DFT results

Q: What does LAK on r2SCAN geometries give for an O atom (bonded to 1 In and 3 Zn at 1.92 to 2.12 Å) in melt-quenched amorphous InGaZnO$_{4}$ (quench rate 3 K/ps) (defect-free, quenched sample 4) (remark: such values missed their lab check; a learned potential made the glass)?
A: The nuclear quadrupole coupling constant C_Q of ¹⁷O is 3.06 MHz.